DFT results

| Crystal | Symmetry | Theory | Result |
|---|---|---|---|
| tetragonal Al3Ga4CuLa2 | P-4m2 | DFT (r2SCAN) | Cu quadrupolar coupling constant C_Q (absolute value) 13.3 MHz; highest-frequency Cu NQR line 6.66 MHz |
| orthorhombic Zn3Cu2Sr | Cmcm | DFT (r2SCAN) | Cu quadrupolar coupling constant C_Q (absolute value) 14.7 MHz; highest-frequency Cu NQR line 7.63 MHz |
| tetragonal MnKP | P4/nmm | r2SCAN+rVV10 | Mn quadrupolar coupling constant C_Q (absolute value) 22.5 MHz; highest-frequency Mn NQR line 6.74 MHz; principal component of the electric field gradient at the phosphorus site -0.129 ×10²¹ V/m²; EFG asymmetry parameter η at the P site 0.00 |
| tetragonal RuCo3La2P4 | P-4m2 | DFT (r2SCAN) | Ru quadrupolar coupling constant C_Q (absolute value) 21.8 MHz; highest-frequency Ru NQR line 6.53 MHz |
| hexagonal Pt3LaGe2 | P63/mmc | DFT (r2SCAN) | Ge quadrupolar coupling constant C_Q (absolute value) 21.9 MHz; highest-frequency Ge NQR line 3.65 MHz |
| monoclinic TaCdLaBaO6 | Cm | DFT (r2SCAN) | La quadrupolar coupling constant C_Q (absolute value) 50.2 MHz; highest-frequency La NQR line 10.6 MHz; principal component of the electric field gradient at the cadmium site -2.02 ×10²¹ V/m²; EFG asymmetry parameter η at the Cd site 0.20; principal component of the electric field gradient at the tantalum site -3.86 ×10²¹ V/m²; EFG asymmetry parameter η at the Ta site 0.34 |
| Sc3Zr3RhTe2 | P-62m | DFT (r2SCAN) | Zr quadrupolar coupling constant C_Q (absolute value) 20.6 MHz; highest-frequency Zr NQR line 5.58 MHz; principal component of the electric field gradient at the rhodium site 13.6 ×10²¹ V/m²; EFG asymmetry parameter η at the Rh site 0.00; principal component of the electric field gradient at the tellurium site -8.55 ×10²¹ V/m²; EFG asymmetry parameter η at the Te site 0.00 |
| Ca2CoWO6 | P21/c | r2SCAN+U | Co quadrupolar coupling constant C_Q (absolute value) 102 MHz; highest-frequency Co NQR line 21.6 MHz; principal component of the electric field gradient at the tungsten site -3.54 ×10²¹ V/m²; EFG asymmetry parameter η at the W site 0.68 |
| orthorhombic Cu2Ni2Ti | Immm | DFT (r2SCAN) | Ni quadrupolar coupling constant C_Q (absolute value) 20.2 MHz; highest-frequency Ni NQR line 10.1 MHz; principal component of the electric field gradient at the copper site 0.95 ×10²¹ V/m²; EFG asymmetry parameter η at the Cu site 0.11; Cu quadrupolar coupling constant C_Q (absolute value) 5.06 MHz; highest-frequency Cu NQR line 2.54 MHz |
| tetragonal Sn4Cu3MgCa2 | P-4m2 | DFT (r2SCAN) | Mg quadrupolar coupling constant C_Q (absolute value) 2.66 MHz; highest-frequency Mg NQR line 0.798 MHz |
| Cs2Hg3S4 | Ibam | r2SCAN+rVV10 | S quadrupolar coupling constant C_Q (absolute value) 19.5 MHz; highest-frequency S NQR line 10.8 MHz |
| orthorhombic CuAgBaS2 | Cmme | DFT (r2SCAN) | S quadrupolar coupling constant C_Q (absolute value) 6.27 MHz; highest-frequency S NQR line 3.25 MHz |
| Rb2KHgF5 | Immm | DFT (r2SCAN) | K quadrupolar coupling constant C_Q (absolute value) 1.81 MHz; highest-frequency K NQR line 1.02 MHz |
| tetragonal ZrScY2O | P4/mmm | DFT (r2SCAN) | O quadrupolar coupling constant C_Q (absolute value) 1.09 MHz; highest-frequency O NQR line 0.328 MHz |
| monoclinic AuRb2IBr6 | P21/c | r2SCAN+rVV10 | I quadrupolar coupling constant C_Q (absolute value) 2754 MHz; highest-frequency I NQR line 826 MHz |
| monoclinic C8H20N2O2S | C2/c | r2SCAN+rVV10 | N quadrupolar coupling constant C_Q (absolute value) 4.87 MHz; highest-frequency N NQR line 4.09 MHz; principal component of the electric field gradient at the sulfur site 3.23 ×10²¹ V/m²; EFG asymmetry parameter η at the S site 0.33; S quadrupolar coupling constant C_Q (absolute value) 5.42 MHz; highest-frequency S NQR line 2.76 MHz |